optB88-vdW//rev-vdW-DF2 gives the reaction CHCHCHCCH* → CHCHCH* + CHC* on Si-terminated IrSi(011) (axes b < a < c) (remark: the same calculation in rev-vdW-DF2 missed its lab check) a barrier height from the adsorbed reactant to the transition state of 1.32 eV.
HSE06 on r2SCAN geometries gives one Ca interstitial in carbon-doped oxide (SiCOH) with a methyl-to-Si ratio of 1/3 (E$_{F}$ = E$_{g}$/2 above the VBM) (remark: not checked against measurements; the glass is a bond-switching model) a most stable charge state of 2 e.
r2SCAN+rVV10//rev-vdW-DF2 gives the reaction CH2CHCH2* + O* → CH2CHCH* + OH* on Ni(111) (remark: not checked against measurements) a reaction energy at infinite separation of the adsorbed species of 0.05 eV.
r2SCAN+rVV10 gives polar orthorhombic (Pca21) ZrO2 with Sr on 3.12% of the cation sites and compensating vacancies on 1.56% of the O sites ((111) film at 0% biaxial strain, one quasi-random Zr31SrO63 cell) (remark: not checked against measurements) a cell length a of 5.281 Å, a cell length b of 5.066 Å and a unit-cell parameter c of 5.105 Å.